{"formula": "bare TiN(100)", "case": "tris(methylcyclopentadienyl)yttrium adsorbed on a full inhibitor layer of butanethiol (bound by BuSH → C4H9S* + ½ H2; 5.6 per nm²), 1.78 nm² cell", "xc": "transition-state theory on r2SCAN+rVV10", "remark": "not checked against measurements; its electronic state is in doubt; the reference layer relaxed to a lower form; with estimated vibrations", "log10 of the rate constant of molecular desorption in s⁻¹ (150 °C)": 12.7}